Calculated properties

[MACE-MPA-0+D3(BJ) (machine-learned potential)] S2As2O9 in P21/c, at 0.5 GPa: lowest optical phonon at the zone centre (negative if imaginary) = 30.71 cm⁻¹